Computed values

Q: What does HSE06@PBE give for a two-dimensional (2D) nanosheet of monoclinic ordered Cd0.5Zn0.5Cl2 (space group No. 12) (1L nanosheet)?
A: The ionization potential is 8.81 eV.

Q: What does vdW-DF-cx give for a Cd substitutional on Al (3-fold site) in rhombohedral NiAl3 (space group No. 166) (doped with 8.33% cadmium)?
A: The electronic density of states near the Fermi level (within about 0.4 eV) is 0.368 states/eV per atom.

Task: estimate the DFT (LDA) result for alpha-Al(1 1 1) (20.9 Å thick).
Answer: WF 4.22 eV
Measurements on it find a work function of 4.26 eV (fcc, (111) face, photoelectric).

Q: What does PW91 give for orthorhombic BaCoMnGe2(0 1 0) (space group No. 43) (5.3 Å thick)?
A: The WF is 2.82 eV.